## ordered In0.25Al0.75Sb0.25As0.75 (space group P3m1), (0001) plane strained biaxially by +2%, remaining dimensions unchanged
DFT-PBEsol results
remark: doubtful: the gap is so narrow that the bands may be inverted
hole eff. mass (directional harmonic avg.): 0.153 m₀